Computed values

crystal & space group & theory & remark & Pugh's ratio B/G & longitudinal sound velocity v$_{L}$ [km/s] & shear wave velocity [km/s] & average elastic wave velocity v$_{m}$ [km/s] & Debye temp. [K] & minimum lattice thermal conductivity [W/(m·K)] \\
\hline
In$_{6}$HfLa & P4/mmm, no. 123 & DFT (r2SCAN) & metallic, and in good metals electrons carry most of the heat & 2.31 & 3.50 & 1.84 & 2.05 & 211 & 0.47 \\